{"compound": "Cd2MgTe4Zn", "space_group": "Cm, #8", "method": "LDA", "atomic volume [Å^3/atom]": 31.8}
{"compound": "Mo3ReS8", "space_group": "Pmm2", "system": "-1.5% biaxial strain in the (010) plane", "method": "PBE+D3(BJ)", "atomic volume [Å^3/atom]": 16.7}
{"compound": "BiSb3Se6", "space_group": "R3m, #160", "method": "PBE+D3", "atomic volume [Å^3/atom]": 27.7}
{"compound": "CuZr", "space_group": "Cm, #8", "system": "-2.4% biaxial strain in the (100) plane", "method": "EAM (force field)", "remark": "doubtful: it relaxed to a cell whose proportions differ from the given one's by over 8%", "atomic volume [Å^3/atom]": 17.8}